DFT results

Task: estimate the r²SCAN result for La_B in cubic BAs in F-43m, cubic (neutral, La relaxed off-center) (remark: its structure depends on the supercell's size).
Answer: displacement of La from the lattice site 0.92 Å

Q: What does r²SCAN give for La on Ga's site in wurtzite GaN in P63mc (neutral)?
A: The displacement of La from the lattice site is 0.01 Å.